{"compound": "Pt2OS", "space_group": "P-4m2", "method": "r2SCAN", "shear modulus G [GPa]": 43, "Young's modulus [GPa]": 119}
{"compound": "HfCaSi2O7", "space_group": "C2, monoclinic", "method": "r2SCAN", "bulk elastic modulus [GPa]": 152}
{"compound": "IrGaSe3", "space_group": "Pnma, orthorhombic", "method": "r2SCAN+rVV10", "heat of formation [eV/atom]": -0.51}
{"compound": "raspite-type PWO", "method": "r2SCAN", "ρ [g cm⁻³]": 8.31, "energy above the convex hull of competing phases [meV per atom]": -62, "cohesive energy E_c [eV/atom]": 5.77, "expt.": "density = 8.46 g/cm³ (raspite, natural mineral, specific gravity)"}